With optB88-vdW//r²SCAN+rVV10, we obtain for the reaction O-H* + SiCl4 → O-SiCl3* + HCl on amorphous HfO2 surface bearing 6.7 OH groups per nm² (1.19 nm² cell) (remark: r2SCAN+rVV10 missed its lab check on barriers; a lower path may exist; an adduct forms first, over the path's highest saddle; one patch of a glass that a learned potential made; the saddle may be that of another motion) an Ea from the adsorbed state of 0.64 eV, a transition-state energy (relative to the separated reactants, after an earlier step) of -0.66 eV and a transition-state energy of an earlier step on adsorption (relative to the separated reactants) of -0.15 eV.